B2GP-PLYP-D3(BJ)//ωB97X-D3(BJ) gives the reaction AlH₂(AsH₃)(g) + e⁻ → AlH(AsH₃)⁻(g, rearranged) + H(g) (remark: not checked against measurements) a thermodynamic threshold energy at 0 K of 0.15 eV. r2SCAN-D4//ωB97X-D3(BJ) predicts that the CF₃O⁻ + CHF₂⁺ ion-pair channel of gas-phase CF₃OCHF₂ under electron impact (parent molecule: difluoromethyl trifluoromethyl ether) (remark: not checked against measurements) has a thermodynamic threshold energy at 0 K of 8.65 eV. PBE0-D3(BJ)//ωB97X-D3(BJ) gives the gas-phase ion-pair formation e⁻ + HfHF → HfF⁺ + H⁻ + e⁻ (remark: not checked against measurements) a thermodynamic threshold energy at 0 K of 9.19 eV. ωB97M-V//ωB97X-D3(BJ) gives the gas-phase dissociative ionization e⁻ + TiCp(NMe2)3 → TiCp(NMe2)2 + NMe2⁺ + 2 e⁻ (remark: not checked against measurements; a ground state's spin is unsure; the ion is taken intact, though it has a lower isomer) a thermodynamic threshold energy at 0 K of 11.42 eV. r2SCAN-D4//ωB97X-D3(BJ) predicts that the gas-phase ion-pair formation e⁻ + Cu(acac)(SMe2) → Cu(SMe2)⁺ + acac⁻ + e⁻ (acac: acetylacetonato) (remark: not checked against measurements) has a thermodynamic threshold energy at 0 K of 7.39 eV. ωB97M-V//ωB97X-D3(BJ) gives the gas-phase reaction e + V(O)H → VO + H⁺ + 2e (remark: not checked against measurements) a thermodynamic threshold energy at 0 K of 16.05 eV. r2SCAN-D4//ωB97X-D3(BJ) gives the gas-phase dissociative ionization e⁻ + IrCp(PMe3) → IrCp⁺ + PMe3 + 2 e⁻ (remark: not checked against measurements) a thermodynamic threshold energy at 0 K of 9.66 eV. ωB97M-V//ωB97X-D3(BJ) predicts that the gas-phase ion-pair formation e⁻ + GeCl4(py) → GeCl4⁻ + pyridine⁺ + e⁻ (py: pyridine) (remark: not checked against measurements) has a thermodynamic threshold energy at 0 K of 7.35 eV. CCSD(T)//ωB97X-D3(BJ) predicts that the gas-phase dissociative ionization e⁻ + SeCl(OMe) → Se(OMe) + Cl⁺ + 2 e⁻ (remark: not checked against measurements) has a thermodynamic threshold energy at 0 K of 15.52 eV. ωB97M-V//ωB97X-D3(BJ) predicts that the gas-phase dissociative ionization e⁻ + tBu-dad → (CH3)2CNCHCHNC(CH3)3 + CH3⁺ + 2 e⁻ (parent molecule: 1,4-di-tert-butyl-1,4-diazabutadiene) has a thermodynamic threshold energy at 0 K of 12.59 eV. ωB97M-V//ωB97X-D3(BJ) predicts that the reaction Re(O)H(g) + e⁻ → ReO⁺(g) + H(g) + 2e⁻ (remark: not checked against measurements; a ground state's spin is unsure) has a thermodynamic threshold energy at 0 K of 11.87 eV. CCSD(T)//ωB97X-D3(BJ) predicts that the gas-phase dissociative electron attachment e⁻ + AlH2F → AlH2⁻ + F (remark: not checked against measurements) has a thermodynamic threshold energy at 0 K of 5.73 eV. B2GP-PLYP-D3(BJ)//ωB97X-D3(BJ) predicts that formation of the NH₂⁺ fragment ion via e⁻ + Al(NH₂) → Al + NH₂⁺ + 2e⁻ in the gas phase (remark: not checked against measurements) has a thermodynamic threshold energy at 0 K of 15.41 eV. r2SCAN-D4//ωB97X-D3(BJ) predicts that the gas-phase dissociative electron attachment e⁻ + TaCl3(OtBu) → TaCl3⁻ + OtBu (remark: not checked against measurements; a ground state's spin is unsure) has a thermodynamic threshold energy at 0 K of 3.35 eV. ωB97M-V//ωB97X-D3(BJ) predicts that the gas-phase dissociative electron attachment e⁻ + HfCl3(NHtBu) → HfCl3 + NHtBu⁻ (remark: not checked against measurements) has a thermodynamic threshold energy at 0 K of 3.83 eV. r2SCAN-D4//ωB97X-D3(BJ) predicts that the gas-phase dissociative ionization e⁻ + Mg(OMe) → Mg⁺ + OCH3 + 2 e⁻ (remark: not checked against measurements) has a thermodynamic threshold energy at 0 K of 9.95 eV. PBE0-D3(BJ)//ωB97X-D3(BJ) predicts that the gas-phase ion-pair formation e⁻ + SFBr → SBr⁺ + F⁻ + e⁻ (remark: not checked against measurements) has a thermodynamic threshold energy at 0 K of 9.44 eV. B2GP-PLYP-D3(BJ)//ωB97X-D3(BJ) predicts that the gas-phase dissociative ionization e⁻ + GeCl2(thf) → GeCl(thf) + Cl⁺ + 2 e⁻ (thf: tetrahydrofuran) (remark: not checked against measurements) has a thermodynamic threshold energy at 0 K of 17.01 eV. ωB97M-V//ωB97X-D3(BJ) predicts that the gas-phase dissociative electron attachment e⁻ + AsH2Cl → AsH2⁻ + Cl (remark: not checked against measurements) has a thermodynamic threshold energy at 0 K of 1.94 eV. PBE0-D3(BJ)//ωB97X-D3(BJ) gives the gas-phase reaction e + V(O)H₂ → V(O)H + H⁺ + 2e (remark: not checked against measurements) a thermodynamic threshold energy at 0 K of 15.92 eV. PBE0-D3(BJ)//ωB97X-D3(BJ) predicts that the gas-phase dissociative ionization e⁻ + AsHEt → AsH⁺ + C2H5 + 2 e⁻ (remark: not checked against measurements) has a thermodynamic threshold energy at 0 K of 12.00 eV. B2GP-PLYP-D3(BJ)//ωB97X-D3(BJ) predicts that the gas-phase dissociative ionization e⁻ + Co(MeCp)(CO) → Co(MeCp) + CO⁺ + 2 e⁻ (remark: not checked against measurements; spin-contaminated) has a thermodynamic threshold energy at 0 K of 16.17 eV. B2GP-PLYP-D3(BJ)//ωB97X-D3(BJ) predicts that dissociative electron capture by gaseous SiI₄ to give SiI₃⁻ and atomic iodine (remark: not checked against measurements) has a thermodynamic threshold energy at 0 K of -0.37 eV. r2SCAN-D4//ωB97X-D3(BJ) predicts that the reaction SOBr(g) + e⁻ → SO⁺(g) + Br(g) + 2e⁻ (remark: not checked against measurements) has a thermodynamic threshold energy at 0 K of 12.54 eV.